According to PET-OMAD-S (machine-learned potential), Mg2Lu2Zr (I4/mmm, no. 139) has an enthalpy of formation of 0.00 eV per atom.
At the AM05 level, ScGa4AlN6 (P3m1, no. 156) (remark: doubtful: it includes the strain energy of another functional's geometry) shows an enthalpy of formation of -0.80 eV per atom.
At the r²SCAN-L level, Sc3Sb2Se (Immm) shows an enthalpy of formation of -1.27 eV per atom.
According to PBEsol, La2Ag2SiAl (P3m1) has an enthalpy of formation of -0.44 eV per atom.
At the r2SCAN level, Ta2Nb3C2N3 (P-6m2) shows an enthalpy of formation of -0.93 eV per atom.
At the TPSS level, PtAlPb (F-43m) shows an enthalpy of formation of -0.29 eV per atom.
According to WC, In2GaAl3N6 (P31m, no. 157) (remark: doubtful: it includes the strain energy of another functional's geometry) has an enthalpy of formation of -0.92 eV per atom.
At the HSE06 level, Na2Te5 (C2/m) shows an enthalpy of formation of -0.44 eV per atom.
According to r2SCAN, ScTeH (P-6m2, no. 187) has an enthalpy of formation of -1.06 eV per atom.
At the MACE-MPA-0 (machine-learned potential) level, ZrTiLiIn (P4mm, no. 99) shows an enthalpy of formation of 0.06 eV per atom.
At the rVV10 level, SnPtS2Se2 (P3m1, no. 156) shows an enthalpy of formation of -0.38 eV per atom.
At the vdW-DF2 level, Hf2ZrS6 (Cm) (remark: doubtful: it includes the strain energy of another functional's geometry) shows an enthalpy of formation of -1.80 eV per atom.
At the HSE06 level, AuLiCuPSe4 (I-4, no. 82) shows an enthalpy of formation of -0.38 eV per atom.
According to PBEsol+D3(BJ), Al3PAs2 (Imm2, no. 44) has an enthalpy of formation of -0.42 eV per atom.
According to OFR2, Ge2Sb2S2Te3 (R3m, no. 160) (remark: doubtful: it includes the strain energy of another functional's geometry) has an enthalpy of formation of -0.10 eV per atom.
According to SevenNet-0 (machine-learned potential), Mg2YRu2 (I4/mmm) has an enthalpy of formation of -0.15 eV per atom.
According to r2SCAN, Sn5C4Ge (Cm, no. 8) has an enthalpy of formation of 0.70 eV per atom.
At the LDA level, InAl4Sb5 (I-4, no. 82) shows an enthalpy of formation of -0.14 eV per atom.
According to BEEF-vdW, Ta2Au2In (I4/mmm) has an enthalpy of formation of 0.05 eV per atom.
At the RPA@r²SCAN level, SrCaAuP (F-43m) shows an enthalpy of formation of -0.97 eV per atom.
At the RPA@r²SCAN level, AgSiP (R3m, no. 160) shows an enthalpy of formation of -0.04 eV per atom.
At the vdW-DF3-opt1 level, Zn4S3Te (I-42m) shows an enthalpy of formation of -0.74 eV per atom.
According to PET-OMAD-S (machine-learned potential), Mg2Cd2Se3S (Imm2) has an enthalpy of formation of -0.88 eV per atom.
According to LDA, BSH (P2_1/m, no. 11) has an enthalpy of formation of -0.30 eV per atom.
According to LDA, AuGaO2 (R-3m, no. 166) (remark: doubtful: it includes the strain energy of another functional's geometry) has an enthalpy of formation of -1.42 eV per atom.
At the PBEsol level, Y3CuAl5 (P-62m, no. 189) shows an enthalpy of formation of -0.51 eV per atom.
According to PBEsol, HfZrO4 (HZO) (Pmn2_1, no. 31) has an enthalpy of formation of -3.47 eV per atom.
According to r2SCAN, Ca3SnSe4 (Cmmm, no. 65) has an enthalpy of formation of -1.82 eV per atom.
According to PBEsol, CaZn3O4 (R-3m) has an enthalpy of formation of -1.76 eV per atom.
At the r2SCAN level, InPSnS (R3m, no. 160) shows an enthalpy of formation of -0.21 eV per atom.
According to PBEsol, Ti3Ru4Ir (R-3m, no. 166) has an enthalpy of formation of -0.45 eV per atom.
According to LDA, Al5P4As (I-4m2, no. 119) (remark: doubtful: it includes the strain energy of another functional's geometry) has an enthalpy of formation of -0.58 eV per atom.